Calculated properties

methylated amorphous SiO2 (a model of SiOCH), with 2.8 Si-CH3 and 1.4 OH per nm², carrying the product of O-H* + Ru(PhEt)(Et-chd) → O-Ru(PhEt)(Et-chd·H)*, H2 adsorbed, lateral cell area 1.45 nm², under 10 Pa of gas; transition-state theory on r²SCAN+rVV10 (remark: not checked against measurements; one patch of a glass that a learned potential made; the slab may have a lower form); log10 of the equilibrium fractional coverage by the intact molecule at 250 °C, ignoring reactions: -6.9